{"compound": "film of hexagonal TaS₂(0001) on orthorhombic BaPdS₂(010)", "method": "r2SCAN+rVV10", "minimum interfacial distance [Å]": 3.26, "interface dipole barrier [eV]": 2.55}
{"compound": "film of hexagonal K₃Bi(0001) on cubic Tl₂PtCl₆(111)", "method": "r2SCAN+rVV10", "separation work [J/m2]": 0.785, "minimum interfacial distance [Å]": 2.88, "interface dipole barrier [eV]": -3.02}
{"compound": "Mg3Se2S", "space_group": "Cmc21", "method": "r²SCAN", "bulk modulus K [GPa]": 53}
{"compound": "Nb(110)–single-layer WSe₂ interface", "method": "r2SCAN+rVV10", "unrelaxed W_sep [J/m2]": 1.39, "sheet-to-surface distance [Å]": 2.45, "contact work function [eV]": 4.62, "ΔE_vac on adding the sheet [eV]": -0.438}
{"compound": "Pbam Ca2SnO4(101) on P42/mnm SnO2(100), fit 2", "method": "r2SCAN+rVV10 with HSE06 band edges", "valence band offset ΔEv (positive if lower in SnO₂) [eV]": 0.764, "conduction band offset ΔEc (positive if lower in SnO₂) [eV]": 2.39}
{"compound": "film of D88 Ti₅Si₃(0001) on hexagonal InN(0001)A", "method": "r2SCAN+rVV10", "minimum interfacial distance [Å]": 1.92, "interface dipole barrier [eV]": -0.165}
{"compound": "Re deposited on GaAs(110)", "method": "r2SCAN with HSE06 band edges", "remark": "this method failed a lab check: a barrier's change between two contacts on one III–V crystal; this method failed a lab check: a barrier's change between two nitrides or other such compounds on Si or Ge", "n-type SBH [eV]": 0.387, "p-type SBH [eV]": 0.838, "experimental value": "Re on GaAs: Schottky barrier for electrons 0.87 eV (film, 1e+16 carriers per cm³, MOCVD-grown GaAs, metal deposited in UHV, I-V)"}
{"compound": "Ca2Hg", "space_group": "Pnma", "method": "r²SCAN", "energy liberated by reaction with solid Al [eV per Al atom]": 0.48, "weight gain in the first step of aluminum uptake [%]": 9.6}
{"compound": "La deposited on GaSb(100)", "method": "r²SCAN", "interface energy per unit area [J/m2]": -3.97}
{"compound": "tetragonal Ca₄Sb₂O(001)/rhombohedral Ba₂PCl(101̄4) interface", "method": "r2SCAN+rVV10 with HSE06 band edges", "valence band offset ΔEv (positive if lower in Ba₂PCl) [eV]": 0.833, "conduction band offset ΔEc (positive if lower in Ba₂PCl) [eV]": 0.382}
{"compound": "film of fcc Rh(100) on trigonal BaMg₂As₂(0001), fit 2", "method": "r2SCAN+rVV10", "minimum interfacial distance [Å]": 2.41, "interface dipole barrier [eV]": 2.40}
{"compound": "Y₂Ga₇(021) surface", "space_group": "C2/m, monoclinic", "method": "r²SCAN", "WF [eV]": 3.52}
{"compound": "film of NaCl-type NdS(100) on orthorhombic SiS₂(010)", "method": "r2SCAN+rVV10", "remark": "this method failed a lab check: work of separation", "separation work [J/m2]": 0.550}
{"compound": "film of zinc-blende ZnTe(110) on cubic C(110)", "method": "r2SCAN+rVV10", "minimum interfacial distance [Å]": 2.01}
{"compound": "film of tetragonal Sn(100) on cubic LaSb(100), fit 2", "method": "r2SCAN+rVV10", "separation work [J/m2]": 0.928, "minimum interfacial distance [Å]": 3.01, "interfacial contact potential [eV]": 0.189}
{"compound": "film of fcc Pd(111) on monoclinic MgMoO₄(110)", "method": "r2SCAN+rVV10", "remark": "this method failed a lab check: work of separation", "separation work [J/m2]": 0.733}